LDA gives a perovskite SrZrO₃ supercell of 8 formula units with 1 Sr replaced by Bi and another 1 by Na (lowest-energy configuration found, zero stress, space group Pm, pseudocubic axes with a ≤ b ≤ c) (remark: not checked against measurements; functionals give different space groups; the cell is polar, so this may be a frozen ferroelectric's response; includes local shifts around the defects) a polarization P from ionic displacements and formal charges of 5.1 μC cm⁻².

LDA gives perovskite-type SrTiO₃ in which neodymium replaces 2 of the strontium atoms and aluminum replaces 2 of the titanium atoms in 8 formula units (one quasi-random cell, stress-free, space group Amm2, pseudocubic axes a ≤ b ≤ c) (remark: not checked against measurements; functionals disagree on whether it's polar; the cell is polar, so this may be a frozen ferroelectric's response; omits the quantum motion that keeps real SrTiO3 non-polar; includes local shifts around the defects) a polarization P from ionic displacements and formal charges of 2.3 μC cm⁻².

r2SCAN+rVV10 predicts that Ruddlesden-Popper Sr₄Ti₃O₁₀ with 2 La and 2 Na substituting for Sr per 2 formula units (lowest arrangement found, stress-free, space group Pc, the ideal Ruddlesden-Popper cell's axes a ≤ b) (remark: not checked against measurements; the Ruddlesden-Popper cell can't hold tilts that may lower it; the cell is polar, so this may be a frozen ferroelectric's response; its symmetry isn't settled; includes local shifts around the defects) has a polarization P from ionic displacements and formal charges of 3.9 μC cm⁻².

LDA gives anatase TiO2 with 1 Be for Ti and 2 Sb for Ti in 16 formula units (lowest arrangement found, stress-free, space group P1, the ideal anatase cell's axes a ≤ b) (remark: not checked against measurements; the cell is polar, so this may be a frozen ferroelectric's response; includes local shifts around the defects) a polarization P from ionic displacements and formal charges of 7.7 μC cm⁻².

PBEsol predicts that perovskite BaZrO3 with 1 Bi for Ba and 1 Na for Ba in 8 formula units (lowest arrangement found, stress-free, space group Pm, pseudocubic axes a ≤ b ≤ c) (remark: not checked against measurements; the cell is polar, so this may be a frozen ferroelectric's response; includes local shifts around the defects) has a polarization P from ionic displacements and formal charges of 15.6 μC cm⁻².

LDA gives perovskite KTaO₃ with 1 Ta replaced by Nb in a supercell of 8 formula units (stress-free, space group Pm-3m, pseudocubic axes a ≤ b ≤ c) (remark: not checked against measurements; functionals disagree on whether it's polar; the soft mode is very sensitive to the pseudopotentials; includes local shifts around the defects) a polarization P from ionic displacements and formal charges of 0.0 μC cm⁻².

LDA gives rutile TiO2 with 2 Al for Ti and 1 O vacancy in 8 formula units (lowest arrangement found, (001) film clamped to the lattice of RuO2, space group Cm, the ideal rutile cell's axes a ≤ b) (remark: not checked against measurements; the film keeps a shear from its dopants' order; undoped rutile TiO2 comes out much too soft; includes local shifts around the defects) a polarization P from ionic displacements and formal charges of 10.5 μC cm⁻².

PBEsol predicts that BaZrO₃ (perovskite, 8 f.u.) with Y-for-Zr substitution (×1) and interstitial H (×1) (minimum-energy configuration among those sampled, fully optimized, P1 symmetry, a ≤ b ≤ c in pseudocubic notation) (remark: not checked against measurements; the cell is polar, so this may be a frozen ferroelectric's response; includes local shifts around the defects) has a polarization P from ionic displacements and formal charges of 2.4 μC cm⁻².

PBEsol gives anatase TiO₂ with 1 Ti replaced by C in a supercell of 16 formula units (stress-free, space group P1, the ideal anatase cell's axes a ≤ b) (remark: not checked against measurements; the cell is polar, so this may be a frozen ferroelectric's response; includes local shifts around the defects) a polarization P from ionic displacements and formal charges of 16.5 μC cm⁻².

PBEsol gives perovskite BaTiO3 with 1 Zn for Ti and 1 O vacancy in 8 formula units (lowest arrangement found, stress-free, space group Cm, pseudocubic axes a ≤ b ≤ c) (remark: not checked against measurements; the cell is polar, so this may be a frozen ferroelectric's response; includes local shifts around the defects) a polarization P from ionic displacements and formal charges of 12.7 μC cm⁻².

PBEsol predicts that BaTiO₃ perovskite (film orientation: (001), in-plane lattice: clamped to LaNiO₃, space group: P4mm, axes: pseudocubic with a ≤ b) (remark: not checked against measurements; the cell is polar, so this may be a frozen ferroelectric's response) has a polarization P from ionic displacements and formal charges of 50.3 μC cm⁻².

LDA gives perovskite BaZrO3 with 2 Y for Zr and 1 O vacancy in 8 formula units (lowest arrangement found, stress-free, space group Pmm2, pseudocubic axes a ≤ b ≤ c) (remark: not checked against measurements; the cell is polar, so this may be a frozen ferroelectric's response; includes local shifts around the defects) a polarization P from ionic displacements and formal charges of 2.6 μC cm⁻².

PBEsol predicts that perovskite SrTiO3 with 4 Ba for Sr in 8 formula units (one quasi-random cell, (111) film at 0% biaxial strain, space group Cc, pseudocubic axes a ≤ b ≤ c) (remark: not checked against measurements; for one orientation of the dopants; the cell is polar, so this may be a frozen ferroelectric's response; omits the quantum motion that keeps real SrTiO3 non-polar; includes local shifts around the defects) has a polarization P from ionic displacements and formal charges of 18.6 μC cm⁻².

r2SCAN+rVV10 predicts that perovskite SrTiO₃ with 6 Sr replaced by Pb in a supercell of 8 formula units (single quasirandom supercell, fully relaxed at zero pressure, P4mm phase, pseudocubic lattice parameters a ≤ b ≤ c) (remark: not checked against measurements; the cell is polar, so this may be a frozen ferroelectric's response; omits the quantum motion that keeps real SrTiO3 non-polar; includes local shifts around the defects) has a polarization P from ionic displacements and formal charges of 47.3 μC cm⁻².